optB88-vdW//rev-vdW-DF2 predicts that the reaction chd* → cyclo[CH2CHCHCHCHCH]* + H* on Mo(110) precovered with 10.7 H per nm² (1.12 nm² cell, chd: 1,3-cyclohexadiene) (remark: the same calculation in rev-vdW-DF2 missed its lab check on clean surfaces' barriers; any barrier to entering the layer is left out) has an energy of the transition state relative to the gas-phase reactant of -1.88 eV.